First-principles data

decomposition of surface-bound O3 to surface-bound O2 and O on Rh(111) with 9.9 coadsorbed CO per nm², slab area 1.01 × 10⁻¹⁴ cm² per cell / RPBE//rev-vdW-DF2 (remark: not checked against measurements; it may split as it lands) / ΔE_rxn (species adsorbed separately): -1.76 eV